Calculated properties

HSEsol run on tetragonal CaCoMnGe2 (100) [I-4m2, No. 119], 7.9 Å thick film (remark: doubtful) finished: work function = 3.97 eV